Calculated properties

Task: estimate the PBE0-D3(BJ)/SMD//B3LYP-D4 with no outer waters result for [In(C₂H₃N₃)(H₂O)₅]³⁺(aq) + C₂H₃N₃(aq) ⇌ [In(C₂H₃N₃)₂(H₂O)₄]³⁺(aq) + H₂O (ligand, in any protonation state: 1,2,4-triazole) (remark: the same calculation in ωB97M-V/SMD missed its lab check; the method's mean absolute error on like measurements is 8.8 log units).
Answer: log10 of the stability constant at 25 °C 1.7